First-principles data

compound & symmetry & method & result \\
\hline
K4NaCuO2S & P4/mmm & r2SCAN+rVV10 & electron density of states mass 0.69 m_e; effective density of conduction states at 300 K 1.4e+19 per cm³; distance to the next conduction band 1.57 eV; hole mass 5.5 m_e; hole density of states mass 11 m_e; effective density of valence states at 300 K 9.5e+20 per cm³ \\
BaTb$_{2}$PdO$_{5}$ & P4/mbm, No. 127 & DFT (r2SCAN) & electron density of states mass 8.8 m_e; effective density of conduction states at 300 K 6.5e+20 per cm³; distance to the next conduction band 0.00 eV; hole mass 3.2 m_e; hole density of states mass 6.5 m_e; effective density of valence states at 300 K 4.2e+20 per cm³ \\
Ca$_{5}$Nb$_{4}$O$_{15}$ & P$\bar{3}$m1, No. 164 & DFT (r2SCAN) & electron density of states mass 1.8 m_e; effective density of conduction states at 300 K 6.3e+19 per cm³; distance to the next conduction band 0.00 eV; hole mass 3.3 m_e; hole density of states mass 2.9 m_e; effective density of valence states at 300 K 1.2e+20 per cm³ \\
K$_{3}$TaTe$_{2}$S$_{2}$ & Fmm2, No. 42 & r2SCAN+rVV10 & electron density of states mass 1.3 m_e; effective density of conduction states at 300 K 3.9e+19 per cm³; distance to the next conduction band 0.18 eV; hole mass 0.87 m_e; hole density of states mass 1.2 m_e; effective density of valence states at 300 K 3.3e+19 per cm³ \\
MgZnO$_{2}$ & P3m1, No. 156 & DFT (r2SCAN) & electron density of states mass 0.29 m_e; effective density of conduction states at 300 K 3.9e+18 per cm³; hole mass 1.9 m_e; hole density of states mass 4.7 m_e; effective density of valence states at 300 K 2.5e+20 per cm³; distance to the next valence band 0.00 eV \\
CsCoBr$_{4}$ & I4$_{1}$22, No. 98 & r2SCAN+U+rVV10 & electron density of states mass 13 m_e; effective density of conduction states at 300 K 1.1e+21 per cm³; distance to the next conduction band of its spin 0.05 eV; hole mass 4.3 m_e; hole density of states mass 6.3 m_e; effective density of valence states at 300 K 4e+20 per cm³ \\
BaSbF$_{5}$ & Pbcm, No. 57 & DFT (r2SCAN) & electron density of states mass 0.76 m_e; effective density of conduction states at 300 K 1.7e+19 per cm³; distance to the next conduction band 0.09 eV; hole mass 2.9 m_e; hole density of states mass 2.8 m_e; effective density of valence states at 300 K 1.2e+20 per cm³ \\
C$_{20}$H$_{32}$Cl$_{2}$MnN$_{4}$O$_{12}$ & P$\bar{1}$, No. 2 & r2SCAN+rVV10 & electron density of states mass 2.3 m_e; effective density of conduction states at 300 K 8.7e+19 per cm³; distance to the next conduction band of its spin 0.34 eV; distance to the conduction bottom of the other spin 0.00 eV; hole density of states mass 14 m_e; effective density of valence states at 300 K 1.3e+21 per cm³ \\
FrCeAgS3 & Cmcm & r2SCAN+rVV10 & electron density of states mass 32 m_e; effective density of conduction states at 300 K 4.6e+21 per cm³; distance to the next conduction band 0.00 eV; hole mass 1.5 m_e; hole density of states mass 2.2 m_e; effective density of valence states at 300 K 8.4e+19 per cm³ \\
BiTe$_{2}$Br$_{4}$ & P$\bar{1}$, No. 2 & r2SCAN+rVV10 & electron density of states mass 2.6 m_e; effective density of conduction states at 300 K 1e+20 per cm³; distance to the next conduction band 0.99 eV; hole mass 4.1 m_e; hole density of states mass 6.8 m_e; effective density of valence states at 300 K 4.5e+20 per cm³ \\
KCaSbCl$_{6}$ & P312, No. 149 & r2SCAN+rVV10 & electron density of states mass 2.1 m_e; effective density of conduction states at 300 K 7.8e+19 per cm³; distance to the next conduction band 0.18 eV; hole mass 5.9 m_e; hole density of states mass 10 m_e; effective density of valence states at 300 K 7.9e+20 per cm³ \\
Na$_{3}$LiZnRuO$_{6}$ & C2, No. 5 & DFT (r2SCAN) & electron density of states mass 9.6 m_e; effective density of conduction states at 300 K 7.5e+20 per cm³; distance to the next conduction band of its spin 0.84 eV; hole mass 3.4 m_e; hole density of states mass 6.8 m_e; effective density of valence states at 300 K 4.4e+20 per cm³ \\
Rb$_{2}$Ga$_{2}$O(PO$_{4}$)$_{2}$ & P$\bar{1}$, No. 2 & DFT (r2SCAN) & electron density of states mass 0.51 m_e; effective density of conduction states at 300 K 9.3e+18 per cm³; distance to the next conduction band 2.75 eV; hole mass 9.4 m_e; hole density of states mass 13 m_e; effective density of valence states at 300 K 1.1e+21 per cm³ \\
Pb$_{2}$Cm$_{2}$O$_{7}$ & Fd$\bar{3}$m, No. 227 & DFT (r2SCAN) & electron density of states mass 0.26 m_e; effective density of conduction states at 300 K 3.3e+18 per cm³; distance to the next conduction band of its spin 2.42 eV; hole mass 2.6 m_e; hole density of states mass 4.7 m_e; effective density of valence states at 300 K 2.6e+20 per cm³ \\
Pb2(SeO4)F2 & C2/c & DFT (r2SCAN) & electron density of states mass 1.5 m_e; effective density of conduction states at 300 K 4.7e+19 per cm³; distance to the next conduction band 0.42 eV; hole mass 1.3 m_e; hole density of states mass 3.0 m_e; effective density of valence states at 300 K 1.3e+20 per cm³ \\
Rb3Y3HfSe8 & R-3m & r2SCAN+rVV10 & electron density of states mass 0.65 m_e; effective density of conduction states at 300 K 1.3e+19 per cm³; distance to the next conduction band 0.21 eV; hole mass 0.72 m_e; hole density of states mass 1.7 m_e; effective density of valence states at 300 K 5.5e+19 per cm³ \\